Calculated properties

the product complex of the gas-phase protolysis RuCp2 + CH3C(O)OH → Ru(CH3C(O)O)Cp + CpH (singlet) was studied in ωB97X-D3(BJ), where its length of the Ru–C bond that is cleaved in the reaction equals 2.17 Å, its Mayer bond order (MBO) of the Ru–C bond cleaved during the reaction equals 1.27, its length of the H–O bond that is cleaved in the reaction equals 4.87 Å, its Mayer bond order (MBO) of the H–O bond cleaved during the reaction equals 0.00, its separation of the ruthenium and oxygen atoms between which the reaction forms a bond equals 2.15 Å and its MBO of the Ru–O bond that forms in the reaction equals 0.88.

Nb–O bond cleavage in NbO(OH)2-ONbO(OH)2 (a cluster model of Nb2O5) by H2O2 in aqueous solution with the reagent's O–O bond left intact (3 further explicit waters, etchant at 1 mol/L, an alternative to the lowest path found, a path on which the metal first binds the new group) was studied in ωB97M-V/C-PCM//B3LYP-D4 (remark: this method missed its lab check; the metal has fewer neighbors than in many solids, so may react far more easily than its film; the metal may hold too few waters; ωB97M-V's barriers on metals are below measured ones; forms with a further bridge, which can be much lower, were left out), where its overall free-energy barrier ΔG‡ (25 °C, largest climb from the reactants or any earlier minimum) equals 63.0 kJ/mol.

O(i) in Al3Cu2 (P-3m1, no. 164) (having pushed one Cu off its site) was studied in PBEsol (remark: not checked against measurements; a lower pair with a displaced host atom isn't counted), where its ΔE_f relative to the most stable O site (Cu-rich limit set by E_f = 0 for a native defect) equals 0.00 eV, its ΔE_f relative to the most stable O site (Al-rich limit set by E_f = 0 for a native defect) equals 0.20 eV and its formation energy relative to the most stable O site, at the midpoint of the chemical potential range equals 0.00 eV.

Within r²SCAN+rVV10, the band of the Ga-O stretch of O bonded to three Ga and Zn (mixed with the Zn-O stretch of O bonded to three Ga and Zn; one mode per cell) at the reacting site before the step O-GaMe2* + H2O → O-GaMe(OH)* + CH4 (earlier: GaMe3 binds at O-H and loses Me as CH4) on OH-terminated amorphous InGaZnO4 (6.9 OH nm⁻²) (1.2 nm² cell) (remark: one small patch, and a learned potential made the glass; less sure, as it couples to atoms that were held) is found to have a relative contribution of the named vibration to the band of 50 %.

Within r²SCAN+rVV10, the reaction B(C2H5)3(g) → B(C2H5)2* + C2H5* (dissociative adsorption; B(C2H5)2 goes to the N atom and C2H5 to the Al atom) at two bonded surface atoms (bare Al and bare N) on clean (10-10) AlN (1.23 nm² cell) (remark: not checked against measurements) is found to have a ΔE_ads of the pre-reaction complex (negative when bound) of -2.10 eV and a final-state energy referenced to the separated reactants of -2.47 eV.

Within r²SCAN on HSE06 geometries, Hg(In) in cubic In2O3 (charge 0, spin 1/2, on the In site with 6 O at a mean 2.19 Å, about C2 symmetry, nucleus: O with 3 In at 2.17 to 2.22 Å and 1 Hg at 2.25 Å, 2.81 Å from the atom with the most spin, mean of 2 alike) (remark: in a test radical the isotropic part was over 25% off the all-electron value) is found to have an isotropic hyperfine interaction with the oxygen-17 nucleus of -37.4 MHz and a ¹⁷O dipolar hyperfine coupling T (A∥ = a_iso + 2T) of -26.5 MHz.

An O atom (neighbours Ga at 1.86 Å (which has 5 O), Ga at 2.05 Å (5 O), In at 2.13 Å (5 O); 1.92 Å from the defect) at an O vacancy (charge +2; the missing O was bonded to 3 Ga; nearest metals Ga at 1.8 Å, Ga at 2.1 Å, Ga at 2.3 Å, In at 2.8 Å and Ga at 3.3 Å) in amorphous mixed oxide of indium, gallium and zinc in the atomic proportions 1:4:1 (1 eV broadening, energy scale calibrated to ZnO's measured peak) was studied in r²SCAN with half a core hole (remark: not checked against measurements; a learned potential made the glass; includes a lasting rearrangement of the glass), where its absolute height of the 1st of 3 peaks in the oxygen K-edge absorption spectrum equals 1.18 Mb, its O K-edge absorption cross section at the 2nd of 3 peaks equals 0.82 Mb and its photoabsorption cross-section σ at the 3rd of 3 O K-edge peaks equals 0.49 Mb.

Within rev-vdW-DF2, the band of the Hf-O stretch of O bonded to Hf and Zr (one mode per cell) at the reacting site after the step O-HfCl3* + H2O → O-HfCl2(OH)* + HCl (earlier: HfCl4 binds at O-H and loses Cl as HCl) on hydroxylated (-111)-oriented monoclinic ZrO2 surface with 4.5 × 10¹⁴ bridging OH/cm² (1.3 nm² cell) (remark: such values missed their lab check in r2SCAN+rVV10; the product may have lower forms) is found to have a harm. freq. of 692 cm⁻¹.

A surface O atom (bonded to 3 La, and to Hf of the adsorbate; 1.0 Å below the adsorbate-free surface's top heavy atom) beside the adsorbed product of the step O-Hf(C5H5)(NMe2)2* + H2O → O-Hf(C5H5)(NMe2)(OH)* + HNMe2 (earlier: HfCp(NMe2)3 binds at O-H and loses NMe2 as HNMe2) on hydroxylated hexagonal La2O3(0001) surface at a coverage of 10.0 OH nm⁻² (coverage 0.83 per nm²) was studied in r²SCAN ΔSCF on r²SCAN+rVV10 geometries (remark: its lab check passed, but had no case like this; one of several forms of this termination; the surface is metastable, as it has a lower form; the product may have lower forms; a little less sure, as it converged slowly), where its BE(O 1s) relative to E_vac of the surface prior to adsorption (single-line experimental calibration) equals 532.62 eV.

Within ωB97M-V/C-PCM//B3LYP-D4, water attack that cleaves the Zr–N bond of the oxidized zirconium nitride surface model Zr(OH)3-NHZr(OH)3 in an aqueous medium (3 further explicit waters, in pure water, hydrolysis) (remark: this method missed its lab check; includes the metal's uptake of water; the metal may hold too few waters; forms with a further bridge, which can be much lower, were left out) is found to have a G(reactant complex) − G(separated reactants) at 25 °C of -210.7 kJ/mol.

An O atom (bonded to 1 In and 2 Ga; 3.44 Å from the defect) at interstitial H (charge +1; as a hydroxyl; nearest metals Ga at 2.5 Å, Ga at 2.6 Å, In at 2.8 Å, Ga at 2.8 Å and In at 2.9 Å) in amorphous InGaO_x (In/Ga = 1/5) was studied in r2SCAN (remark: such values missed their lab check; a learned potential made the glass), where its ¹⁷O C_Q equals 4.60 MHz and its asymmetry parameter η of the electric field gradient tensor equals 0.42.

Ge interstitial in a-TiO2 (charge +2, Fermi level at mid-gap, mean over cells' lowest sites) was studied in PBEsol on r²SCAN geometries (remark: not checked against measurements; a learned potential made the glass), where its E_sol (ref. bulk Ge) equals -1.58 eV and its solution energy relative to a free germanium atom equals -5.73 eV.

A freestanding 2.94 nm thick membrane with (100) surface orientation, made of Co (Fm-3m, no. 225) (17 atomic layers, 300 K, current along [011]) was studied in r²SCAN on rescaled PBEsol geometries (remark: not checked against measurements; a lower magnetic state may have been missed), where its width-normalised ballistic conductance for a chemical potential shift of -0.2 eV equals 47.2 G₀/nm, its width-normalised ballistic conductance for a chemical potential shift of -0.1 eV equals 47.1 G₀/nm, its width-normalised ballistic conductance for a chemical potential shift of +0.1 eV equals 47.6 G₀/nm and its width-normalised ballistic conductance for a chemical potential shift of +0.2 eV equals 49.4 G₀/nm.

Within G0W0@ωB97X-D3(BJ)//ωB97X-D3(BJ), gaseous Cu(OtBu) (name: (tert-butoxo)copper) (remark: not checked against measurements) is found to have a vertical ionization energy from occupied level 7 (counted from the HOMO, degenerate levels as one) of 12.5 eV, a vertical ionization energy from occupied level 8 (counted from the HOMO, degenerate levels as one) of 12.7 eV, a vertical ionization energy from occupied level 9 (counted from the HOMO, degenerate levels as one) of 13.6 eV, a vertical ionization energy from occupied level 10 (counted from the HOMO, degenerate levels as one) of 14.9 eV, a vertical ionization energy from occupied level 11 (counted from the HOMO, degenerate levels as one) of 15.1 eV and a vertical ionization energy from occupied level 12 (counted from the HOMO, degenerate levels as one) of 17.5 eV.

Within r2SCAN, IrO2 (P42/mnm, no. 136) (rutile-type structure, in shear on (010) along [001], other stresses relaxed) (remark: run without spin, though a magnetic state lies lower at the highest stress) is found to have a relative change in shear-plane spacing at 42% shear strain of 3.8 %.

Within DD-r²SCAN, Sn on Hf's site next to interstitial H in monoclinic HfO2 (P21/c) (net spin 1 μB at charge 0 and 0 μB at charge -1, in a metastable form at charge 0) (remark: one charge is never the lowest (negative U); it has rearranged away from the named sites; one vibration describes it poorly; such values missed their lab check) is found to have a Huang–Rhys factor S for relaxation in charge state 0 from the geometry of charge state -1 of 50, a 1D effective phonon energy ħΩ, charge 0, 0/-1 CCD of 31 meV, a Huang–Rhys factor S for relaxation in charge state -1 from the geometry of charge state 0 of 47, a 1D effective phonon energy ħΩ, charge -1, 0/-1 CCD of 39 meV and a full width at half maximum of the emission band at 0 K for electron capture at charge 0 of 0.58 eV.